According to HSE06 hybrid DFT, Ni4Ta2O9 (P-3c1, no. 165) has a calculated least direct gap of 4.76 eV and a calculated band gap with spin-orbit coupling of 4.60 eV. According to r2SCAN meta-GGA, PdPt4Zn5 (P4/mmm, no. 123) has a states at the Fermi level per eV per atom of its element (Pd 4d) of 0.10, a states at the Fermi level per eV per atom of its element (Pt 5d) of 0.16 and a states at the Fermi level per eV per atom of its element (Zn 3d) of 0.008. At the r2SCAN meta-GGA level, Zr5Ga2Si2 (Cmce) shows a unscreened plasma energy of free electrons of 2.59 eV, a least unscreened plasma energy over polarisations of 1.61 eV, a lowest plasmon of 16.80 eV, a sunlight absorbed by an opaque piece of 47 %, a daylight through a 10 nm film of 24 % and a width of hyperbolic range of 0.00 eV. According to r2SCAN meta-GGA, HfNb2B4 (Immm, no. 71) (remark: metallic, and in good metals electrons carry most of the heat) has a bulk over shear modulus of 1.19, a longitudinal sound speed of 7.95 km/s, a transverse sound speed of 5.00 km/s, a mean sound speed of 5.51 km/s, a Debye temperature of 743 K and a minimum lattice thermal conductivity of 2.1 W/(m K). According to r2SCAN meta-GGA, La2CuSiN (P2_1/m, no. 11) has a resistivity times mean free path along worst axis of 82.1 ×10⁻¹⁶ Ω m². According to r2SCAN meta-GGA, LaCu6Al5 (Fddd, no. 70) has a formation energy of -0.41 eV per atom. According to r²SCAN with spin–orbit coupling, Zn2MnWN4 (I-42m, no. 121) has a magnetic anisotropy constant of 0.54 MJ/m³ and a magnetic anisotropy energy of 0.33 meV per magnetic atom. According to HSE06 hybrid DFT, SnTeSe4 (C2/m, no. 12) has a calculated least direct gap of 1.34 eV, a calculated band gap with spin-orbit coupling of 0.48 eV and a calculated least direct gap with spin-orbit coupling of 1.27 eV.